Simulation summary

Ca2MgIn9 intermetallic [P4/mmm, No. 123] by r2SCAN -> V/N 25.2 Å3/atom
Sc3NTe3 [P21/c, No. 14] by r2SCAN -> V/N 24.3 Å3/atom
Sc5Pt4Sn [P4/mmm] by r2SCAN -> V/N 18.8 Å3/atom
NaTlHfCl6 (sodium thallium hafnium chloride) [P-31c, No. 163] by r2SCAN+rVV10 -> V/N 29.5 Å3/atom